First-principles data

Within r2SCAN, neutral interstitial Se in Sn4S3Se4Te [R3m, rhombohedral] (24-site supercell, all Δμ = 0 relative to the elemental phases) is found to have a formation energy E_f of 1.57 eV.